Computed values

DFT-r2SCAN run on Zn28In [I-43m] finished: unscreened plasma energy of free electrons = 7.96 eV, lowest plasmon = 11.94 eV, plasmonic quality −ε1/ε2 at 633 nm = 1.7, sunlight absorbed by an opaque piece = 12 %, daylight through a 10 nm film = 10 %, mean interband ε2 from 800 to 2500 nm = 63
DFT-r2SCAN run on rhombohedral HfTi2MnCo8 [R3m] (remark: metallic, and in good metals electrons carry most of the heat) finished: bulk over shear modulus = 2.57, longitudinal sound speed = 5.56 km/s, transverse sound speed = 2.82 km/s, mean sound speed = 3.16 km/s, Debye temperature = 404 K, minimum lattice thermal conductivity = 1.1 W/(m K)
DFT-r2SCAN run on tetragonal LuNpO4 [P4/mmm] finished: volume = 12.2 Å³ per atom
DFT-r2SCAN run on La3Al4Sn2 [C2/m] finished: absorption of a small sphere in water (400 to 700 nm) = 15 μm²/μm³, absorption of a small sphere in water (700 to 1350 nm) = 4.4 μm²/μm³
DFT-r2SCAN run on triclinic Na2NiVS4 [P-1] finished: mean Bader basin volume (Na) = 10.1 Å³, mean Bader basin volume (Ni) = 12.9 Å³, mean Bader basin volume (V) = 9.7 Å³, mean Bader basin volume (S) = 32.3 Å³
DFT-r2SCAN run on orthorhombic SrLaCuGe3 [Fmmm] finished: permittivity at 633 nm (ε1) = 7.4, permittivity at 633 nm (ε2) = 16
DFT-r2SCAN run on monoclinic Ca2MgAu2Ga3 [Cm] finished: mean Bader charge (Ca) = 1.38 e, mean Bader charge (Mg) = 1.44 e, mean Bader charge (Au) = -1.69 e, mean Bader charge (Ga) = -0.27 e
DFT-r2SCAN run on monoclinic BaPt4As6 [C2/c] finished: formation energy = -0.78 eV per atom
DFT-r2SCAN run on rhombohedral Mg3Cu8Sn [R3m] finished: resistivity times mean free path along worst axis = 13.5 ×10⁻¹⁶ Ω m²
r²SCAN+rVV10 run on orthorhombic La2SbSe5 [Pbam] finished: unscreened plasma energy of free electrons = 2.05 eV, least unscreened plasma energy over polarisations = 1.18 eV, lowest plasmon = 16.19 eV, sunlight absorbed by an opaque piece = 64 %, daylight through a 10 nm film = 35 %, width of hyperbolic range = 0.24 eV
r²SCAN+U shifted to the HSE06 gap run on Ga2CrVO6 [R3] finished: onset of direct absorption at 1 per μm = 3.14 eV, calculated onset above band gap = 0.03 eV, onset of direct absorption at 10 per μm = 4.43 eV, direct absorption at 589 nm = 0.00 per μm, efficiency of an ideal solar cell 0.5 μm thick by direct absorption = 2.3 %
DFT-r2SCAN run on Ta2Ru3Pt2 [C2/m] finished: nearest neighbours (Ta–Ru) = 2.60 Å, nearest neighbours (Ru–Pt) = 2.75 Å
DFT-r2SCAN run on orthorhombic LuPtAl [Pnma] finished: reflectance (450 nm) = 49 %, reflectance (550 nm) = 50 %, reflectance (633 nm) = 55 %, reflectance (650 nm) = 55 %
r²SCAN+U run on Na4Ni5(PO4)2(P2O7)2 [P21/c] finished: mean Bader charge (Na) = 0.90 e, mean Bader charge (Ni) = 1.42 e, mean Bader charge (P) = 3.87 e, mean Bader charge (O) = -1.54 e
DFT-r2SCAN run on tetragonal Rh3SnB [P4/mbm] finished: resistivity times mean free path along worst axis = 114 ×10⁻¹⁶ Ω m²
r²SCAN+U run on Li2Mn(CO3)(PO4) [P21/m] finished: electrons per atom (filled shells, O 2p) = 5.0, band centre from the valence band top (filled shells, O 2p) = -3.84 eV